DFT results

At the r2SCAN meta-GGA level, a Ga atom (bonded to 4 O; 3.57 Å from the defect) at an O vacancy holding one H (charge +1; as H on metal; the missing O was bonded to 2 Ga and 1 Zn; nearest metals Ga at 1.7 Å, Ga at 1.9 Å, Zn at 2.3 Å, Ga at 3.6 Å and In at 3.8 Å) in low-density amorphous structure of InGaZnO4 at 4.75 grams per cubic centimetre (remark: not checked against measurements; a learned potential made the glass; without the cell's charged background, about 0.2 eV higher per unit of positive charge; with the core hole its sign may differ) shows a Ga 1s binding energy shift in the initial-state approximation, relative to the Ga mean in the pristine film of 0.01 eV and an initial-state Ga 1s core-level binding energy shift relative to the same atom in the defect-free structure of 0.01 eV.